compound; symmetry; case; method; remark; surface formation energy [J/m²]; measured
Ag2O6TeZn2; C2/m, monoclinic; (010) surface plane, thickness t = 4.6 Å; r2SCAN meta-GGA; -; 0.7; -
In2Pd8Zn; C2/m, monoclinic; (110) surface plane, thickness t = 3.9 Å; r2SCAN meta-GGA; -; 1.6; -
LaMgPdSi2; I-4m2, tetragonal; (100) surface plane, thickness t = 8.3 Å; r2SCAN+D3(BJ)-ATM+SOC; doubtful: it includes the strain energy of another functional's geometry; 1.6; -
AlB5N6; C2, monoclinic; (100) surface plane, thickness t = 4.0 Å; HISS; doubtful: it includes the strain energy of another functional's geometry; 2.7; -
CoCrP2; P21/m, monoclinic; (010) surface plane, thickness t = 6.1 Å; PET-OMat-S (machine-learned potential); -; 1.7; -
Ag7Pd2; P-31m, trigonal; (0001) surface plane, thickness t = 20.8 Å; PET-OMat-S (machine-learned potential); -; 0.7; -
InP; P42/mnm, tetragonal; (001) surface plane, thickness t = 6.2 Å; r2SCAN+D3(BJ); -; 0.9; InP (F-43m): surface energy 0.86 J/m² (single crystal, (110) face, indentation bend fracture)
Co3Ti; P63/mmc, hexagonal; (10-10) surface plane, thickness t = 10.9 Å; r2SCAN+rVV10; doubtful: it includes the strain energy of another functional's geometry; 2.8; -
IrRbTe2; R-3m, rhombohedral; (11-20) surface plane, thickness t = 4.1 Å; r2SCAN meta-GGA; -; 0.5; -
C5Hf4Nb; I4/m, tetragonal; (100) surface plane, thickness t = 14.5 Å; PET-OMat-S (machine-learned potential); -; 2.3; -
Bi2O6Se; Ccce, orthorhombic; (110) surface plane, thickness t = 5.3 Å; SCAN+rVV10; doubtful: it includes the strain energy of another functional's geometry; 0.4; -
InLi2Ni; F-43m, cubic; (110) surface plane, thickness t = 4.3 Å; PET-OMat-S (machine-learned potential); -; 0.8; -
CuHfInPd; F-43m, cubic; (110) surface plane, thickness t = 9.1 Å; r2SCAN meta-GGA; -; 1.6; -
Al4MgPd5; P4/mmm, tetragonal; (110) surface plane, thickness t = 4.3 Å; PET-MAD-S 1.6 (machine-learned potential); -; 1.4; -
ScNbO4; C2/c; (110) surface, 9.0 Å film; r2SCAN meta-GGA; -; 1.0; -
Au6Mg2Pd; C2/m, monoclinic; (010) surface plane, thickness t = 5.9 Å; HSE06 hybrid DFT; doubtful: it includes the strain energy of another functional's geometry; 1.2; -